compound; space group; functional; result
InGaAl3P5; R3m; PET-MAD-S 1.6 (machine-learned potential); bulk elastic modulus 76 GPa
monoclinic BaBi2S2O4; C2; DFT-HSE06; atomic volume 20 Å^3/atom